First-principles data

At the DFT-r2SCAN level, an As₂Co(001) slab (space group #58) (top layer half a plane of As2Co, then As2Co) shows a WF of 4.71 eV.

At the DFT-r2SCAN level, a B2 RuTa(100) slab (top layer Ta, then Ru) shows a WF of 4.16 eV.

At the DFT-r2SCAN level, the (101) surface of Pd5CdP (space group P4/mmm) (ending in half a plane of Pd over Pd and Pd) shows a WF of 4.48 eV.

According to DFT-r2SCAN, a Fe₂Mo Laves phase(101̄1) slab (top layer half a plane of Fe, then 2 Fe) has a WF of 4.25 eV.

According to DFT-r2SCAN, a CSi₆V₁₀(0001) slab (space group #162) (top layer 2 V, then V₃Si₃) has a WF of 3.51 eV.

At the DFT-r2SCAN level, an IrO₄Sr₂(103) slab (space group #139) (top layer half a plane of O, then Sr) shows a WF of 4.89 eV.

According to DFT-r2SCAN, the (0001) surface of WCo3 (space group P-6m2) (ending in Co over W) has a WF of 4.38 eV.

According to DFT-r2SCAN, the (103) surface of SrMnCuGe2 (space group I-4m2) (ending in Mn over Ge) has a WF of 3.43 eV.

According to DFT-r2SCAN, the (10-11) surface of NiAuIn2 (space group P-3m1) (ending in In over Au) has a WF of 4.09 eV.

At the DFT-r2SCAN level, the (10-11) surface of Ba4SrGa5Sn (space group P-6m2) (ending in BaGa over BaSr) shows a WF of 2.23 eV.

At the DFT-r2SCAN level, an Al₈Fe₂La(110) slab (space group #55) (top layer 2 Al (out of 3 Al), then Al) shows a WF of 3.94 eV.

At the DFT-r2SCAN level, a FeNi₃(100) slab (space group #12) (top layer FeNi, then 2 Ni) shows a WF of 5.03 eV.

According to DFT-r2SCAN, a BaGe₂LaZn₂(0001) slab (space group #164) (top layer ZnGe, then La) has a WF of 4.26 eV.

At the DFT-r2SCAN level, the (10-10) surface of YPd2Ga3 (space group P6/mmm) (ending in YGa over Pd) shows a WF of 3.69 eV.

At the r2SCAN+rVV10 level, a GaIn₃Sb₄(101) slab (space group #121) (top layer Sb, then In) shows a WF of 4.59 eV.

At the DFT-r2SCAN level, a KSe₈Ti₅(401̄) slab (space group #12) (top layer half a plane of Se, then Ti) shows a WF of 4.40 eV.

At the DFT-r2SCAN level, a MgCu2-type Al₂Sr(100) slab (space group #227) (top layer 2 Al, then Sr) shows a WF of 3.51 eV.

According to DFT-r2SCAN, a L21 Co₂GaTi(100) slab (top layer TiGa, then 2 Co) has a WF of 3.76 eV.

At the DFT-r2SCAN level, a CoFe₆Si(101) slab (space group #123) (top layer half a plane of Fe, then 2 Fe and CoSi) shows a WF of 3.77 eV.

At the DFT-r2SCAN level, a Co₄GeMn₃(101) slab (space group #139) (top layer half a plane of Co, then Ge) shows a WF of 4.49 eV.

At the DFT-r2SCAN level, the (100) surface of CaAuIn (space group Pnma) (ending in Ca over In) shows a WF of 2.79 eV.

At the DFT-r2SCAN level, the (101) surface of Ni2RhS4 (space group Imma) (ending in Ni over 3 S) shows a WF of 6.04 eV.

At the DFT-r2SCAN level, the (101) surface of Y3Co4B4N3 (space group I4/mmm) (ending in Co over B, N and Y) shows a WF of 3.84 eV.

At the DFT-r2SCAN level, the (110) surface of Nb6RhPd (space group Pm-3) (ending in half a plane of Nb over 2 Nb and RhPd) shows a WF of 3.93 eV.

At the DFT-r2SCAN level, the (001) surface of Nb2Rh2GaSb (space group I-42d) (ending in Nb2GaSb over 2 Rh) shows a WF of 4.07 eV.

According to DFT-r2SCAN, the (100) surface of TiV7O12 (space group P1) (ending in O over 2 O and TiV3) has a WF of 4.13 eV.

At the DFT-r2SCAN level, a Fe₇Pt(100) slab (space group #229) (top layer 4 Fe, then Fe₃Pt) shows a WF of 3.64 eV.

At the DFT-r2SCAN level, a NiPt₅(001) slab (space group #65) (top layer 3 Pt, then NiPt₂) shows a WF of 5.63 eV.

According to DFT-r2SCAN, the (10-11) surface of MgRh6As4 (space group P-6m2) (ending in As over 2 Rh) has a WF of 4.82 eV.

At the DFT-r2SCAN level, a B₂LaRh₃(101̄0) slab (space group #191) (top layer B, then 2 Rh) shows a WF of 5.21 eV.

At the DFT-r2SCAN level, a Ga₃PdSr(001) slab (space group #63) (top layer SrPdGa, then 2 Ga) shows a WF of 3.23 eV.

At the DFT-r2SCAN level, the (213) surface of BaCe2FeS5 (space group I4/mcm) (ending in BaFeS over Ce) shows a WF of 3.39 eV.